DFT results

Q: What does PBEsol give for hexagonal Zr₃Ag₂PdAl₃ in #189 (using the Zr₃Rh₂PdAl₃ cell parameters)?
A: The density of electronic states g(E) within roughly 0.2 eV on either side of the Fermi level is 0.498 states/eV per atom.

Task: estimate the PBEsol result for monoclinic In₂Ga₂AsP₂Sb in #3 (-2% (100) biaxial strain).
Answer: ΔE vs. the undeformed cell 5.913 meV per atom and average in-plane stress (tensile positive) -1.925 GPa

Task: estimate the PBEsol result for orthorhombic Mg₆GaAl in #38.
Answer: intrinsic resistivity at 300 K 9.8 μΩ cm

Q: What does PBEsol+DMFT give for trigonal HfV₃Ga₂N₂ in #156?
A: The calculated energy gap is 0.00 eV.

Q: What does PBEsol give for CaInO6I in P312?
A: The θD from the mean sound velocity is 410.0 K.

Q: What does WC give for KNaTa2O6 in Fm-3m?
A: The average electron effective mass is 0.39 m₀.

Task: estimate the vdW-DF-cx result for orthorhombic Hf₃CO₂ in #71 (+2% (001) biaxial strain).
Answer: density of electronic states g(E) within roughly 0.2 eV on either side of the Fermi level 0.337 states/eV per atom

Task: estimate the HSE06 result for Zr2AgAl3 in R-3m.
Answer: elastic stiffness constant C33 246.2 GPa, elastic stiffness constant C44 81.68 GPa, Poisson's ratio from the Hill-averaged bulk and shear moduli 0.213, longitudinal sound speed in the polycrystalline material 6.409 km s⁻¹, vt (polycrystal) 3.871 km s⁻¹ and θD from the mean sound velocity 487.5 K

Q: What does PET-OMAD-S (machine-learned potential) give for Cd3Mg2S5 in I-4m2?
A: The cell volume per atom is 23.8 Å^3/atom.

Task: estimate the optB88-vdW result for orthorhombic Ca₃BrCl₅ in #38.
Answer: calculated energy gap 4.68 eV

Task: estimate the WC result for orthorhombic RuGa₂ in #70 (+0.75% (001) biaxial strain).
Answer: cell volume per atom 14.2 Å^3/atom

Q: What does HLE17 give for wurtz-stannite Cu₂CdSiS₄ (uniaxial strain ε = -0.75% along [010])?
A: The calculated energy gap is 1.99 eV.
In the lab, unstrained Cu2CdSiS4 (wurtz-stannite, Pmn21) shows a band gap of 2.45 eV (300 K, indirect).

Task: estimate the PBEsol result for tetragonal BaSr₂InO in #123.
Answer: resistivity–mean free path product in the basal plane 19.09 10⁻¹⁶ Ω m², ρ0 × λ (∥ c) 29.00 10⁻¹⁶ Ω m², Poisson's ratio from the Hill-averaged bulk and shear moduli 0.256, longitudinal sound speed in the polycrystalline material 3.724 km s⁻¹, vt (polycrystal) 2.134 km s⁻¹ and θD from the mean sound velocity 230.6 K

Q: What does GFN1-xTB (tight binding) give for monoclinic Ga₅P₄Sb in #8?
A: The G_VRH is 35.03 GPa, the VRH Young's modulus is 89.34 GPa, the Poisson's ratio from the Hill-averaged bulk and shear moduli is 0.275, the Vickers hardness HV from an empirical formula is 5.289 GPa, the longitudinal sound speed in the polycrystalline material is 5.196 km s⁻¹ and the vt (polycrystal) is 2.893 km s⁻¹.

Task: estimate the LDA result for HfSnPt2Se8 in P2/m (+2.4% uniaxial strain along [100]).
Answer: ΔE vs. the undeformed cell 3.215 meV per atom and longitudinal stress in uniaxial tension (+) or compression (−) 1.971 GPa

Task: estimate the LDA result for trigonal Sr₂CdI₆ in #162.
Answer: average electron effective mass 0.36 m₀